Formula  Symmetry  System  Functional  Remark  Result
alpha-Al2O3  R-3c  vacancy of O next to a vacancy of O, net spin 1 μB at charge +1 and 0 μB at charge 0  HISS  such values missed their lab check  relaxation energy (charge +1, from the geometry of charge 0) 1.25 eV; Huang Rhys factor (charge +1, from the geometry of charge 0) 20; effective phonon energy (charge +1, along the +1/0 configuration coordinate) 54 meV; relaxation energy (charge 0, from the geometry of charge +1) 1.21 eV; Huang Rhys factor (charge 0, from the geometry of charge +1) 19; effective phonon energy (charge 0, along the +1/0 configuration coordinate) 52 meV
alpha-quartz SiO₂  -  Al-H pair (Al_Si–Hᵢ), total magnetic moment 1 μB for q = +1 and 0 μB for q = 0  r2SCAN meta-GGA  one charge would lose its carrier to a band; depends on the cell's size; from an extrapolated curve; such values missed their lab check  relaxation energy (charge +1, from the geometry of charge 0) 0.43 eV; Huang Rhys factor (charge +1, from the geometry of charge 0) 7.0